Compound & Symmetry & Case & Theory & Remark & ΔE$_{f}$ [eV] \\
\hline
triclinic Rb$_{4}$CuSi$_{2}$O$_{7}$ & P$\bar{1}$ & neutral missing O atom (site 4 of 4), 28-site supercell, all Δμ = 0 relative to the elemental phases & optPBE-vdW & doubtful: it includes the strain energy of another functional's geometry & 4.89 \\
trigonal MgTa$_{3}$Fe$_{8}$ & P3m1 & neutral missing Ta atom (next to 12 Fe and 4 Ta), 36-site supercell, all Δμ = 0 relative to the elemental phases & DFT-r2SCAN & - & 3.46 \\
orthorhombic HfPtPd$_{2}$ & Cmcm & neutral missing Hf atom, 32-site supercell, all Δμ = 0 relative to the elemental phases & DFT-HSE06 & doubtful: it includes the strain energy of another functional's geometry & 5.19 \\
RaGaAs & P3m1 & neutral As-on-Ga antisite, 27-atom cell, from the pure elements & MS-PBEl & doubtful: it includes the strain energy of another functional's geometry & -0.06 \\
orthorhombic Pd$_{5}$CuIn$_{2}$ & Pbam & neutral missing Pd atom (site 3 of 3), 32-site supercell, all Δμ = 0 relative to the elemental phases & DFT-HSE06 & doubtful: it includes the strain energy of another functional's geometry & 1.58 \\
monoclinic K$_{2}$RuBr$_{6}$ & C2/m & neutral missing Br atom (2-fold site), 36-site supercell, all Δμ = 0 relative to the elemental phases & r2SCAN+rVV10 & doubtful: it includes the strain energy of another functional's geometry & 1.71 \\
monoclinic Ga$_{8}$Al$_{3}$ & C2/m & neutral missing Al atom (next to 1 Al and 11 Ga), Ga-rich limit, 44-atom supercell & DFT-r2SCAN & doubtful & 0.21 \\
monoclinic Si$_{3}$CGe$_{2}$ & Cm & neutral missing Si atom (site 3 of 3), 36-site supercell, all Δμ = 0 relative to the elemental phases & PET-OMat-S (machine-learned potential) & - & 2.82 \\
Mg3Rh2PdIn3 & P-62m & neutral Pd-on-In antisite, 27-atom cell, from the pure elements & SevenNet-0 (machine-learned potential) & - & -0.19 \\
rhombohedral Mg$_{2}$Ni$_{3}$As & R$\bar{3}$m & neutral As antisite on the Ni site, 24-site supercell, all Δμ = 0 relative to the elemental phases & DFT-PBEsol & - & 1.12 \\
orthorhombic In$_{5}$Bi$_{2}$Te & Fmm2 & neutral missing Bi atom, 32-site supercell, all Δμ = 0 relative to the elemental phases & DFT-r2SCAN & - & 0.61 \\
monoclinic Cd$_{2}$HgSe$_{3}$ & P2$_{1}$ & neutral Cd antisite on the Hg site, 24-site supercell, all Δμ = 0 relative to the elemental phases & GAM & doubtful: it includes the strain energy of another functional's geometry & -1.02 \\
cubic Zr$_{6}$RhSn & Pm$\bar{3}$ & neutral Zr antisite on the Sn site, 32-site supercell, all Δμ = 0 relative to the elemental phases & DFT-PBEsol & - & 2.03 \\
tetragonal YZr$_{2}$Ni$_{9}$ & P4/mmm & neutral missing Ni atom (site 4 of 4), 48-site supercell, all Δμ = 0 relative to the elemental phases & DFT-PBEsol & - & 1.34 \\
tetragonal VRuCoGa & P4mm & neutral missing Ru atom, 32-site supercell, all Δμ = 0 relative to the elemental phases & PET-OMat-S (machine-learned potential) & - & 1.74 \\
trigonal GaAl$_{5}$P$_{4}$As$_{2}$ & P3m1 & neutral Ga antisite on the P site (site 1 of 4), 36-site supercell, all Δμ = 0 relative to the elemental phases & BEEF-vdW & doubtful: it includes the strain energy of another functional's geometry & 3.66 \\